{"compound": "AuBiH4", "space_group": "Cmmm", "system": "at 1 GPa", "method": "rev-vdW-DF2", "a [Å]": 6.607, "b [Å]": 7.348, "lattice constant c [Å]": 3.155, "crystallographic density Dx [g/cm3]": 8.889, "⟨dNN⟩ [Å]": 1.869, "smallest first-neighbour distance of gold [Å]": 1.721}
{"compound": "ZrNbSi₂", "space_group": "Pmmm", "system": "at 5 GPa", "method": "DFT (PBEsol)", "a [Å]": 3.672, "b [Å]": 3.791, "lattice constant c [Å]": 4.571, "crystallographic density Dx [g/cm3]": 6.272, "⟨dNN⟩ [Å]": 2.639, "smallest first-neighbour distance of zirconium [Å]": 2.639}